With HSE, we obtain for a (11-20)-oriented surface of ZnRbP in P-6m2, no. 187 (12.2 Å slab) an ionization potential (IP) of 3.75 eV.
With SOGGA, we obtain for a (11-20)-oriented surface of MgRbSbBr$_6$ in P312, no. 149 (7.1 Å slab) an ionization potential (IP) of 6.73 eV.
Calculations on a (100)-oriented surface of ordered Cd$_{0.5}$Zn$_{0.5}$S in Pmn2$_1$, no. 31 (3.9 Å slab) with r²SCAN yield an ionization potential (IP) of 6.44 eV.
With MS-PBEl, we obtain for a neutral S-on-Se antisite in a sheet of Sn3S4Se2 (36-atom cell) (remark: doubtful) an ionization potential (IP) of 6.44 eV.
With HSE, we obtain for a neutral Hf-on-Sn antisite in a sheet of PtSnHfSe$_6$ (supercell of 36 atoms) an ionization potential (IP) of 6.23 eV.
Calculations on a (001)-oriented surface of HgKSe in C2/m, no. 12 (7.2 Å slab) with r²SCAN yield an ionization potential (IP) of 3.48 eV.
Calculations on a sheet of PbI2 in P3m1 (2 layers) with MGGAC yield an ionization potential (IP) of 6.80 eV.
Calculations on a neutral Sn vacancy (site 1 of 2) in a sheet of MgSn3O4 (32-atom cell) with HSE (remark: doubtful) yield an ionization potential (IP) of 5.27 eV.
With HSE, we obtain for a (11-20)-oriented surface of YNaSSe in R3m, no. 160 (8.0 Å slab) an ionization potential (IP) of 5.54 eV.
Calculations on a (11-20)-oriented surface of AlBAs$_2$ in R3m, no. 160 (7.3 Å slab) with optB88-vdW yield an ionization potential (IP) of 5.33 eV.
With HSE, we obtain for a (100)-oriented surface of HfPTe in Immm, no. 71 (10.8 Å slab) an ionization potential (IP) of 4.68 eV.
With HSEsol, we obtain for Te at the S position (site 1 of 3) in a sheet of ordered PtS$_{1.5}$Se$_{0.5}$ (dopant: Te, 16.7%) (remark: doubtful) an ionization potential (IP) of 5.96 eV.
With vdW-DF2, we obtain for a (010)-oriented surface of Ir$_2$S$_3$ in Pbcn, no. 60 (12.0 Å slab) an ionization potential (IP) of 5.35 eV.
With PBEsol+D3, we obtain for a neutral Se-on-Te antisite (site 1 of 3) in a sheet of Ga$_5$InTe$_3$Se$_3$ (supercell of 36 atoms) an ionization potential (IP) of 5.36 eV.
Calculations on a (001)-oriented film of Pb$_3$S$_2$Br$_2$ (with a thickness of about 8 Å, orientation given in the ordered crystal's own axes) with r²SCAN yield an ionization potential (IP) of 5.65 eV.
With HISS, we obtain for a (100)-oriented surface of TaInO$_4$ in Cmmm, no. 65 (13.5 Å slab) an ionization potential (IP) of 8.62 eV.
Calculations on a (110)-oriented surface of AlGaIn2S6 in C2/c, #15 (t_film = 8.3 Å) with HSE yield an ionization potential (IP) of 6.87 eV.
With r2SCAN+rVV10, we obtain for the (010) surface of Hf2N2O in P21/m (6.8 Å film) an ionization potential (IP) of 4.47 eV.
Calculations on a (100)-oriented surface of Cu$_2$Ge$_3$O$_8$ in C2/m, no. 12 (4.8 Å slab) with r²SCAN (remark: not the ground state) yield an ionization potential (IP) of 6.44 eV.
Calculations on a 2D form of HgBr$_2$ in P-3m1, no. 164 (4L) with HSE06+D3 yield an ionization potential (IP) of 7.72 eV.
With GGA-PBEsol, we obtain for a (100)-oriented surface of Cd$_3$BeS$_4$ in I-42m, no. 121 (11.2 Å slab) an ionization potential (IP) of 6.17 eV.
With GGA-PBEsol, we obtain for the (110) surface of BaMgGe in P213 (15.3 Å film) an ionization potential (IP) of 2.59 eV.
Calculations on a (11-20)-oriented surface of ScYCS in P6$_3$mc, no. 186 (7.1 Å slab) with r²SCAN yield an ionization potential (IP) of 3.73 eV.
Calculations on a (010)-oriented surface of KCl$_2$ in C2/m, no. 12 (8.7 Å slab) with HLE17 yield an ionization potential (IP) of 7.40 eV.